Within SevenNet-l3i5 (machine-learned potential), GaAl₅PAs₅ (P3m1) (-2.25% biaxial strain in the (0001) plane) is found to have a strain energy of 5.200 meV per atom and a ⟨σ∥⟩ (tension positive) of -2.091 GPa.
Within SevenNet-0 (machine-learned potential), tetragonal Sr₃Ru₂O₇ (-4.5% uniaxial strain along [110], other dimensions held) is found to have a strain energy of 16.84 meV per atom and a uniaxial stress (tension positive) of -9.400 GPa.
Within MACE-MPA-0 (machine-learned potential), rutile TiO₂ (P4₂/mnm) (+1% biaxial strain in the (001) plane) is found to have a strain energy of 2.129 meV per atom and a ⟨σ∥⟩ (tension positive) of 3.142 GPa.
Within DFT (PBE), t-HfO₂ (+2% uniaxial strain along [001], other dimensions held) is found to have a strain energy of 3.683 meV per atom and a uniaxial stress (tension positive) of 5.075 GPa.
Within DFT (PBEsol), Pb₃ZrSn₂O₉ (Pmm2) (+0.5% biaxial strain in the (001) plane) is found to have a strain energy of 0.526 meV per atom and a ⟨σ∥⟩ (tension positive) of 1.238 GPa.
Within rigid-ion Morse (force field), BaSrTi₂O₆ (P4mm) (-1.5% biaxial strain in the (001) plane) (remark: doubtful) is found to have a strain energy of 4.257 meV per atom and a ⟨σ∥⟩ (tension positive) of -3.747 GPa.
Ti₅SiN₈ (F-43m) (+1% biaxial strain in the (001) plane) was studied in PET-MAD-S 1.6 (machine-learned potential), where its strain energy equals 2.440 meV per atom and its ⟨σ∥⟩ (tension positive) equals 3.776 GPa.
cubic CsPbBr₃ (-2.4% uniaxial strain along [111]) was studied in SevenNet-l3i5 (machine-learned potential), where its strain energy equals 0.858 meV per atom and its uniaxial stress (tension positive) equals -0.258 GPa.